We ran TASK on an O vacancy with added NH near the a-HfO2/a-In2O3 interface (in the amorphous In2O3, 2.4 Å away from interface 1) (remark: one site in one model; shallow levels aren't counted; the passivant doesn't stay bonded at the defect; the defect moves or rebonds away from this site; includes a wider rearrangement of the stack; a more oxidized form may be more stable) and found that its stable charge state at the VBM of amorphous In2O3 is 6 e.